Calculated properties

At the HSE06 on r2SCAN geometries level, an O atom (bonded to 1 In and 2 Ga at 1.83 to 2.27 Å) in a-InGaZnO4 (low density, 4.75 g/cc) (melt-quench model no. 3, without defects) (remark: such values missed their lab check; a learned potential made the glass) shows a nuclear quadrupole coupling constant C_Q of ¹⁷O of 5.22 MHz.